- Re3Ir4 (P63/m): DFT (r2SCAN) net magnetic moment 0.00 μB/atom
- TlMoSe2 (P63/mmc): r2SCAN+rVV10 net magnetic moment 0.00 μB/atom
- Ti3WO9 (C2): r2SCAN+U net magnetic moment 0.00 μB/atom
- KNaMgGeO4 (I-4): hybrid DFT (HSE06) net magnetic moment 0.00 μB/atom
- BaCu2GeSe2S2 (P3121): hybrid DFT (HSE06) net magnetic moment 0.00 μB/atom
- Li2MgZrO4 (I-4m2): DFT (r2SCAN) net magnetic moment 0.00 μB/atom
- CdPdHf2O7 (Cmcm): r2SCAN+rVV10 net magnetic moment 0.00 μB/atom
- Ti2W3N5 (C2/m): DFT (r2SCAN) net magnetic moment 0.00 μB/atom
- Hf2GaAs3 (P-4m2): r2SCAN+rVV10 net magnetic moment 0.00 μB/atom
- Al5O6(AsO4) (P1): DFT (r2SCAN) net magnetic moment 0.00 μB/atom
- NaZn7Ge8As15Se (P1): DFT (r2SCAN) net magnetic moment 0.00 μB/atom
- Pb3LaRhTi3O12 (R3): DFT (r2SCAN) net magnetic moment 0.00 μB/atom
- Cs5AsS4F2 (Amm2): HSEsol net magnetic moment 0.00 μB/atom
- Ra2N (P-3m1): r2SCAN+D4 net magnetic moment 0.00 μB/atom
- Ru3SeS5 (P21): DFT (r2SCAN) net magnetic moment 0.00 μB/atom
- KZn4P3 (Cmcm): DFT (r2SCAN) net magnetic moment 0.00 μB/atom
- Al2Te3 (Cmc21): hybrid DFT (HSE06) net magnetic moment 0.00 μB/atom
- VMn2Au (P4/mmm): DFT (r2SCAN) net magnetic moment 0.00 μB/atom
- Cs3Ta2As4O12Cl (R-3m): DFT (r2SCAN) net magnetic moment 0.00 μB/atom
- Ag2BeSiSe2S2 (Pc): r2SCAN+rVV10 net magnetic moment 0.00 μB/atom
- InHF2 (Pnma): r2SCAN+rVV10 net magnetic moment 0.00 μB/atom
- Ra2OsO6 (Pnnm): DFT (r2SCAN) net magnetic moment 0.00 μB/atom
- K3InSb2 (P21/c): r2SCAN+rVV10 net magnetic moment 0.00 μB/atom
- Na9CaZr24N36 (P2): DFT (r2SCAN) net magnetic moment 0.00 μB/atom